First-principles data

[ωB97M(2) with measured sublimation enthalpies and rev-vdW-DF2's formation energy of the solid] reaction 3/2 [RhCl3]2(g) + 17/2 SiH3N(CH3)2(g) → Rh3Si4(s) + 17/2 HN(CH3)2(g) + 9/2 SiCl2(g) + 17/2 H2(g) (remark: the same calculation in ωB97M-V missed its lab check): reaction enthalpy at 298 K = -9.68 eV
[CCSD(T) with measured sublimation enthalpies] reaction MoO2(acac)2(g) + 2 SiH4(g) → Mo(s) + 2 Hacac(g) + 2 SiO(g) + 3 H2(g), Hacac: acetylacetone (enol), acac: acetylacetonate: reaction enthalpy at 298 K = 2.15 eV